formula; space group; functional; Pt 5d PDOS at EF (states/eV/Pt atom); Cu 3d PDOS at EF (states/eV/Cu atom); Au 5d PDOS at EF (states/eV/Au atom)
Au1 Cu2 Pt1; Cmmm, no. 65; r2SCAN meta-GGA; 0.32; 0.15; 0.044